{"formula": "beta-vanadium pentoxide", "xc": "r2SCAN+rVV10", "V 3d PDOS per atom integrated over occupied states": 2.9, "barycentre of the filled part of the V 3d band referenced to the valence band edge E_v [eV]": -3.28, "O 2p PDOS per atom integrated over occupied states": 4.7, "barycentre of the filled part of the O 2p band referenced to the valence band edge E_v [eV]": -2.43}
{"formula": "C10H12N2O6S2", "sg": "P21/c", "xc": "r2SCAN+rVV10", "first-neighbor distance r(H–N) [Å]": 1.03, "first-neighbor distance r(C–H) [Å]": 1.08, "shortest C–C bond length [Å]": 1.37, "first-neighbor distance r(O–S) [Å]": 1.46}